Calculated properties

A Zn atom (bonded to 4 O; 3.24 Å from the defect) at an O vacancy holding one H (charge -1; as H on metal; the missing O was bonded to 1 Ga and 3 Zn; nearest metals Ga at 1.7 Å, Zn at 1.8 Å, Zn at 2.3 Å, Zn at 2.6 Å and Zn at 3.1 Å) in amorphous Ga-Zn oxide (Ga:Zn = 1:5) was studied in LAK on r2SCAN geometries (remark: such values missed their lab check; a learned potential made the glass; it may ionize in a larger cell; metals trap two of the electrons, and in HSE06 such forms are almost never as stable as charge +1), where its electric quadrupole interaction constant C_Q(⁶⁷Zn) equals 19.1 MHz.
Within LAK on r2SCAN geometries, a Zn atom (bonded to 4 O; to 5 O without the defect; 3.43 Å from the defect) at an O vacancy holding one H (charge +1; as H on metal; the missing O was bonded to 2 In and 1 Zn; nearest metals Zn at 2.0 Å, In at 2.1 Å, In at 2.5 Å, Zn at 2.8 Å and Zn at 3.2 Å) in In-Zn-O in the amorphous phase (In:Zn at. ratio 1:5) (remark: such values missed their lab check; a learned potential made the glass; the sign means little, as η is near 1) is found to have an electric quadrupole interaction constant C_Q(⁶⁷Zn) of -16.5 MHz.